First-principles data

Cu2RuS3 (space group P1) by r2SCAN+rVV10 -> formation energy -0.4 eV per atom
InSn2Sb (space group R3m), (11-26) surface by r2SCAN+rVV10 -> surface energy 0.7 J/m²
LiSi2N3 (space group Cmc21), gap: G0W0 by G0W0@r2SCAN -> computed least direct gap by G0W0, before the exciton 7.90 eV
Mn3Te4Zn (space group P4/nmm) by r2SCAN+rVV10 -> shear modulus 14 GPa, Young's modulus 34 GPa
Li3Mn2(CO3)3F (space group Cc) by r2SCAN+U -> magnetic moment 0.0 μB per atom
MoO6SiSr (space group C2/m) by r2SCAN -> density 4.13 g/cm³, energy above competing phases 159 meV/atom, cohesive energy 5.93 eV/atom
AgNbO4Sr (space group Pmc21) by r2SCAN -> magnetic moment 0.0 μB per atom
Ba3InSb4Y (space group Pnma) by r2SCAN -> density 5.36 g/cm³, energy above competing phases 91 meV/atom, cohesive energy 3.63 eV/atom